DFT results

When the reaction C2H3O2* + H2 → AcOH + H* at a full inhibitor layer of acetic acid (bound by AcOH + OH* → C2H3O2* + H2O; 0.7 per nm²) on methylated a-SiO$_2$ (SiOCH model) with 2.8 Si-CH$_3$ and 1.4 OH per nm² (1.45 nm² surface unit cell, gas-phase pressure of 10 Pa) is calculated with transition-state theory on ωB97M-V//r2SCAN+rVV10 (remark: r2SCAN+rVV10 missed its lab check on layers' densities and losses; one patch of a glass that a learned potential made; the slab may have a lower form), the Arrhenius activation energy of the reaction from the adsorbed state (250 °C) is 1.68 eV, the log10 of the rate constant of the reaction from the adsorbed state in s⁻¹ (250 °C) is -6.6, the log10 of the reverse rate constant in s⁻¹ (250 °C) is 2.9, the Arrhenius activation energy of desorption of the gaseous product (250 °C) is 0.38 eV, the log10 of the rate constant of desorption of the gaseous product in s⁻¹ (250 °C) is 12.4 and the log10 of the reaction probability per collision (250 °C) is -19.1.
We ran PBEsol on O$_\text{i}$ migration in C54 TiSi$_2$ [Fddd, orthorhombic] (path: the lowest for long-range travel along one line) (remark: a rival form or path lies close; not checked against measurements) and found that its lowest principal value of the saddle's elastic dipole less the ground state's orientation average (positive if it expands the crystal) is -10.1 eV, its middle principal value of the saddle's elastic dipole less the ground state's orientation average (positive if it expands the crystal) is 1.7 eV and its highest principal value of the saddle's elastic dipole less the ground state's orientation average (positive if it expands the crystal) is 10.4 eV.
When a T-phase (P4mm) BaTiO$_3$ (001) layer between two grounded Al (001) contacts (17 cation planes thick, ending in BaO, fcc Al strained to fit the film, abrupt single-domain model) is calculated with r2SCAN+rVV10 (remark: not checked against measurements; an electrode reconstructed; sensitive to spin; carriers spilled into the film in r2SCAN+rVV10, so barriers and fields reflect a pinned band edge, not the interface; rough, as the potential in the film isn't linear), the electric displacement field in the film's middle is 8.8 μC/cm².
When gaseous Ir(CO)4 (name: tetracarbonyliridium) is calculated with binary-encounter-Bethe (BEB) theory on Hartree-Fock orbitals with an ωB97M-V threshold (remark: not checked against measurements; Hartree-Fock's electronic state may differ from DFT's), the total electron-impact ionization cross section at 8 eV is 0.109 Å², the total electron-impact ionization cross section at 10 eV is 0.388 Å², the total electron-impact ionization cross section at 12 eV is 0.816 Å², the total electron-impact ionization cross section at 15 eV is 1.88 Å², the total electron-impact ionization cross section at 20 eV is 3.89 Å² and the total electron-impact ionization cross section at 30 eV is 8.52 Å².
We ran ωB97M-V//r2SCAN+rVV10 on the reaction Mo(CO)6 → MoC6O6(NH2)* (in which the surface's Si-N bond parts, with what it took from the surface in brackets) at a full inhibitor layer of butanal (bound by butanal → C4H8O*; 0.9 per nm²) on non-crystalline Si$_3$N$_4$ with 4.3 surface NH$_2$ and 4.3 surface NH per square nanometer (1.16 nm² periodic slab model) (remark: not checked against measurements; its edge-sharing tetrahedra may be unusually reactive; one patch of a glass that a learned potential made; the slab has a lower form) and found that its reaction energy (from the separated reactants to the adsorbed products) is -0.32 eV.
When Pd/Si-terminated Fe2P-type Pd2Si(0001) with one adsorbed Cl atom per cell (cut with its top layer 1.75 Å above the next (Pd/Si) layer, termination variant 1, 145 Å² surface cell) is calculated with LAK + Boltzmann transport (remark: the same calculation in r2SCAN missed its lab check on pure metals), the diffuseness 1 - p of electron scattering (share of drift momentum lost, 0 if specular) is 0.282, the added resistivity times thickness per surface of a thick film is 13.57 μΩ cm nm, the diffuse-scattering cross-section per defect is 32.5 Å² and the rise in resistivity times thickness over the clean surface's, scaled to one defect per nm² is 15.62 μΩ cm nm.
When the aqueous oxidation of the Si-Si bond of Si(OH)3-SiH3 (a cluster model of silicon) by H2O2 with F⁻ (3 additional explicit water molecules, 1 M preassociated etchant, stepwise oxidation) is calculated with LC-ωPBE-D3(BJ)/SMD//B3LYP-D4 (remark: this method missed its lab check), the Gibbs energy of the reactant complex relative to the separated reactants (25 °C) is 6.4 kJ/mol, the Gibbs energy of the first transition state relative to the separated reactants (Si-O forms and 2 H transfers, 25 °C) is 63.1 kJ/mol, the Gibbs energy of the intermediate relative to the separated reactants (adduct, 25 °C) is 58.0 kJ/mol, the Gibbs energy of the second transition state relative to the separated reactants (Si-O forms, Si-Si breaks, O-O breaks and H transfer, 25 °C) is 103.8 kJ/mol and the Gibbs energy of the product complex relative to the separated reactants (25 °C) is -530.2 kJ/mol.
We ran rev-vdW-DF2//r2SCAN+rVV10 on the etch step (*Si)GeH(OH)2 + HF(g) + H2O(g) → *SiH + GeHF(OH)2(g) + H2O(g) (HF breaking the last Ge-Si back bond, with H2O as the proton's relay) on hydrogen-terminated silicon (111) with one Si-H bond per top-layer atom (lateral cell size: 1.15 nm²) (remark: r2SCAN+rVV10 missed its lab check on barriers) and found that its activation barrier (from the adsorbed state) is 2.01 eV, its transition-state energy (relative to the separated reactants) is 0.90 eV, its reverse barrier (from the adsorbed products) is 1.71 eV and its overall barrier (largest rise from any state to a later one, desorption included) is 2.01 eV.
When gas-phase RhF(NH$_2$) fragmentation yielding RhF and NH$_2$ is calculated with B2GP-PLYP-D3(BJ)//ωB97X-D3(BJ) (remark: not checked against measurements; a ground state's spin is unsure), the bond dissociation energy at 0 K is 2.77 eV.
We ran RPBE//rev-vdW-DF2 on AlBrI$_2$ on Al-terminated γ-TiAl(110) (remark: the same calculation in rev-vdW-DF2 missed its lab check; some starts fell apart, so it may be short-lived) and found that its adsorption energy (negative if bound) is -1.30 eV and its formation energy (against Al(s), HBr(g), HI(g) and H2(g)) is -4.06 eV.
When the Al vacancy at the threading edge (a-type) dislocation in AlN [P6$_3$mc, hexagonal] (Burgers vector 1/3⟨11-20⟩, line along [0001], glide plane (1-100), core structure: 4 ring, one defect per 10.0 Å of line) is calculated with r2SCAN (remark: not checked against measurements), the transition level above the bulk valence band (+2/+1, at the core) is 1.02 eV, the transition level above the bulk valence band (+1/-1, at the core) is 1.46 eV, the transition level above the bulk valence band (-1/-2, at the core) is 2.22 eV, the transition level above the bulk valence band (-2/-3, at the core) is 3.06 eV, the transition level above the bulk valence band (+1/0, in the bulk) is 0.36 eV and the transition level above the bulk valence band (0/-1, in the bulk) is 1.51 eV.
When pyrite-type PtBi$_2$ [Pa-3, cubic] (crystal structure from r2SCAN) is calculated with r2SCAN + Boltzmann transport with a constant relaxation time (remark: this method missed its lab check on Hall coefficients for a constant mean free path; without dispersion, so weakly bound layers or chains may lie too far apart; the mean Hall coefficient's sign depends on the scattering that is assumed), the ordinary weak-field Hall coefficient at 295 K (negative if electron-like) is -3.11 ×10⁻¹⁰ m³/C.